{"formula": "α-cristobalite silicon(IV) oxide", "sg": "P4₃2₁2", "case": "uniaxial strain ∥ [110]: +2%", "xc": "non-SCC DFTB (tight binding)", "strain energy [meV per atom]": 1.069, "uniaxial stress σ (positive in tension) [GPa]": 1.285}
{"formula": "hexagonal ordered Ge₁.₅Si₁.₅N₄", "sg": "P6̄", "case": "ε_biax = +2.4% in the (112̄0) plane, all other strains zero", "xc": "GGA-PBE", "strain energy [meV per atom]": 18.68, "half-trace of the in-plane stress tensor (compression negative) [GPa]": 10.71}
{"formula": "YBa2Cu3O7", "sg": "Pmmm", "case": "-1% uniaxial strain along [100]", "xc": "GGA-PBEsol", "strain energy [meV per atom]": 0.662, "uniaxial stress σ (positive in tension) [GPa]": -1.328}
{"formula": "Fe3Co5", "sg": "Pmm2", "case": "+1.6% biaxial strain in the (010) plane", "xc": "MEAM (force field)", "strain energy [meV per atom]": 8.804, "half-trace of the in-plane stress tensor (compression negative) [GPa]": 6.630}
{"formula": "monoclinic Hf₂ZrTi₃H₆ (hafnium zirconium titanium hydride)", "sg": "Pm", "case": "uniaxial strain ∥ [001]: -1.2%", "xc": "SevenNet-0 (machine-learned potential)", "strain energy [meV per atom]": 0.623, "uniaxial stress σ (positive in tension) [GPa]": -1.442}
{"formula": "TiMoN2", "sg": "P63/mmc", "case": "-2% biaxial strain in the (0001) plane", "xc": "PET-OMAD-S (machine-learned potential)", "strain energy [meV per atom]": 16.20, "half-trace of the in-plane stress tensor (compression negative) [GPa]": -14.20}
{"formula": "Mg4STe3", "sg": "P-4m2", "case": "+1.5% biaxial strain in the (001) plane", "xc": "r²SCAN", "strain energy [meV per atom]": 1.572, "half-trace of the in-plane stress tensor (compression negative) [GPa]": 0.549}
{"formula": "BiSbTe3", "sg": "R3m", "case": "+4.5% shear strain between [11-20] and [1-100]", "xc": "LDA", "strain energy [meV per atom]": 6.544, "shear stress [GPa]": 1.457}
{"formula": "orthorhombic intermetallic Ru₁₁Pt", "sg": "Pmm2", "case": "uniaxial strain ∥ [100]: +0.75%", "xc": "PET-OMat-S (machine-learned potential)", "strain energy [meV per atom]": 1.043, "uniaxial stress σ (positive in tension) [GPa]": 3.168}
{"formula": "orthorhombic scandium orthotantalate", "sg": "Cmmm", "case": "+0.8% biaxial strain parallel to (001)", "xc": "MACE-MPA-0+D3(BJ) (machine-learned potential)", "strain energy [meV per atom]": 1.718, "half-trace of the in-plane stress tensor (compression negative) [GPa]": 2.834}
{"formula": "In4PSb3", "sg": "P3m1", "case": "-0.8% biaxial strain in the (0001) plane", "xc": "PET-OMAD-S (machine-learned potential)", "strain energy [meV per atom]": 1.189, "half-trace of the in-plane stress tensor (compression negative) [GPa]": -0.743}
{"formula": "NaNO3", "sg": "R32", "case": "+6.75% shear strain between [1-100] and [0001]", "xc": "LDA", "strain energy [meV per atom]": 1.874, "shear stress [GPa]": 0.751}
{"formula": "tetragonal ordered Si₀.₅Ge₀.₅", "sg": "I4̄m2", "case": "ε_biax = -2.4% in the (001) plane, all other strains zero", "xc": "Tersoff (force field)", "strain energy [meV per atom]": 16.18, "half-trace of the in-plane stress tensor (compression negative) [GPa]": -5.340}
{"formula": "InGa6AlN8", "sg": "Cm", "case": "-1.5% uniaxial strain along [100]", "xc": "GFN1-xTB (tight binding)", "strain energy [meV per atom]": 1.392, "uniaxial stress σ (positive in tension) [GPa]": -2.219}
{"formula": "orthorhombic PtPdGe₂ (platinum palladium germanide)", "sg": "Pmn2₁", "case": "uniaxial strain ∥ [100]: -1%", "xc": "SevenNet-0 (machine-learned potential)", "strain energy [meV per atom]": 0.200, "uniaxial stress σ (positive in tension) [GPa]": -0.386}
{"formula": "delafossite CuInO2", "sg": "R-3m", "case": "+1.5% biaxial strain in the (0001) plane", "xc": "PET-OMAD-S (machine-learned potential)", "strain energy [meV per atom]": 3.601, "half-trace of the in-plane stress tensor (compression negative) [GPa]": 2.749}
{"formula": "rhombohedral barium titanium oxide", "case": "-1% biaxial strain parallel to (0001)", "xc": "rigid-ion Morse (force field)", "remark": "doubtful", "strain energy [meV per atom]": 3.134, "half-trace of the in-plane stress tensor (compression negative) [GPa]": -3.974}
{"formula": "tetragonal MgTaNbO₆ (magnesium tantalum niobium oxide)", "sg": "P4₂nm", "case": "+1.5% biaxial strain parallel to (001)", "xc": "MACE-MPA-0+D3(BJ) (machine-learned potential)", "strain energy [meV per atom]": 4.989, "half-trace of the in-plane stress tensor (compression negative) [GPa]": 4.495}
{"formula": "monoclinic ordered Si₂.₅Ge₀.₅N₄", "sg": "Pm", "case": "uniaxial strain ∥ [010]: -1.2%", "xc": "PET-MAD-S 1.6 (machine-learned potential)", "strain energy [meV per atom]": 2.499, "uniaxial stress σ (positive in tension) [GPa]": -6.061}
{"formula": "RbPb2PBr2", "sg": "P-6m2", "case": "+2% biaxial strain in the (0001) plane", "xc": "GGA-PBEsol", "strain energy [meV per atom]": 3.660, "half-trace of the in-plane stress tensor (compression negative) [GPa]": 0.948}
{"formula": "orthorhombic In₆Ga₂Te₇S", "sg": "Amm2", "case": "uniaxial strain ∥ [100]: +2%", "xc": "GGA-PBEsol", "strain energy [meV per atom]": 2.036, "uniaxial stress σ (positive in tension) [GPa]": 1.073}
{"formula": "HfSSe", "case": "atomically thin sheet, biaxially strained in plane by +2.25%", "xc": "PET-MAD-S 1.6 (machine-learned potential)", "strain energy [meV per atom]": 10.51, "average in-plane stress (tensile positive) [N/m]": 1.773}
{"formula": "Ti3Al", "sg": "P63/mmc", "case": "+1% uniaxial strain along [0001]", "xc": "EAM (force field)", "strain energy [meV per atom]": 0.974, "uniaxial stress σ (positive in tension) [GPa]": 1.800}
{"formula": "SnSb₂S₂Te₂", "case": "atomically thin sheet, biaxially strained in plane by +1%", "xc": "revPBE", "strain energy [meV per atom]": 1.074, "average in-plane stress (tensile positive) [N/m]": 0.866}
{"formula": "yavapaiite-type BaMoP₂O₈", "case": "-1% biaxial strain parallel to (001)", "xc": "PET-OMat-S (machine-learned potential)", "strain energy [meV per atom]": 1.163, "half-trace of the in-plane stress tensor (compression negative) [GPa]": -1.285}
{"formula": "rhombohedral ordered Sn₀.₂Si₀.₈C", "sg": "R3m", "case": "-0.5% biaxial strain parallel to (0001)", "xc": "SevenNet-l3i5 (machine-learned potential)", "strain energy [meV per atom]": 0.918, "half-trace of the in-plane stress tensor (compression negative) [GPa]": -2.532}
{"formula": "orthorhombic In₃PAsSb", "sg": "Imm2", "case": "+1.5% biaxial strain parallel to (100)", "xc": "PET-MAD-S 1.6 (machine-learned potential)", "strain energy [meV per atom]": 4.110, "half-trace of the in-plane stress tensor (compression negative) [GPa]": 1.470}
{"formula": "ScBiSb₂Se₂Te₄", "case": "atomically thin sheet, +1.5% uniaxial strain along the shortest lattice vector", "xc": "PET-MAD-S 1.6+D3(BJ) (machine-learned potential)", "strain energy [meV per atom]": 1.175, "σ2D (uniaxial, tensile positive) [N/m]": 0.807}
{"formula": "Ruddlesden-Popper Sr2SnO4", "sg": "I4/mmm", "case": "-2% biaxial strain in the (100) plane", "xc": "rigid-ion Morse (force field)", "strain energy [meV per atom]": 9.510, "half-trace of the in-plane stress tensor (compression negative) [GPa]": -5.279}
{"formula": "Cd4Hg2SeS5", "sg": "P3m1", "case": "+4.5% biaxial strain in the (11-20) plane", "xc": "GGA-PBE", "remark": "doubtful: it includes the strain energy of another functional's geometry", "strain energy [meV per atom]": 4.186}
{"formula": "cubic tungstic oxide", "sg": "Pm3̄m", "case": "+1% biaxial strain parallel to (001)", "xc": "AM05", "strain energy [meV per atom]": 5.390, "half-trace of the in-plane stress tensor (compression negative) [GPa]": 6.526}
{"formula": "monoclinic ordered Sn₀.₄Si₀.₆", "sg": "Cm", "case": "+2% biaxial strain parallel to (001)", "xc": "GFN1-xTB (tight binding)", "strain energy [meV per atom]": 6.009, "half-trace of the in-plane stress tensor (compression negative) [GPa]": 1.851}